| crystal | system | method | remark | result |
|---|---|---|---|---|
| slab model of the orthorhombic Pca21 ZrO₂ (100) surface (free-standing, 7 cation layers) | polar axis c, bare | one-shot HSE06 on r2SCAN+rVV10 orbitals and geometries | not checked against measurements | surface energy (mean of both faces) 1.38 J/m2; relative energy ΔE referenced to monoclinic P21/c bulk 378.1 meV per cation; total energy of the corresponding bulk phase relative to the bulk m-phase (P21/c) 62.4 meV per cation |
| free-standing (112) slab of tetragonal (P42/nmc) Hf₀.₅Zr₀.₅O₂ with 16 cation layers | indexed on a 3.6 × 3.6 × 5.2 Å cell, Hf and Zr in alternate planes, bare | LDA on r2SCAN+rVV10 geometries | not checked against measurements; it may have no barrier to the lower form; only metastable | surface energy (mean of both faces) 1.85 J/m2; relative energy ΔE referenced to monoclinic P21/c bulk 349.8 meV per cation; absolute value of the vacuum-level discontinuity across the film 0.01 eV |
| isolated slab with 8 metal-atom layers built from bulk non-polar Pbcn HfO₂ in the (001) orientation | indexed on a 4.9 × 5.7 × 5.2 Å cell, bare | PBEsol on r2SCAN+rVV10 geometries | not checked against measurements | surface energy (mean of both faces) 1.67 J/m2; relative energy ΔE referenced to monoclinic P21/c bulk 497.1 meV per cation; total energy of the corresponding bulk phase relative to the bulk m-phase (P21/c) 133.1 meV per cation; absolute value of the vacuum-level discontinuity across the film 0.00 eV |